First-principles data

crystal & space group & method & theoretical lowest direct band-gap energy E$_{dir}$ [eV] & observed \\
\hline
InS & P6$_3$/mmc & DFT (PBEsol) & 0.723 & InS (β, orthorhombic): smallest direct gap 2.58 eV \\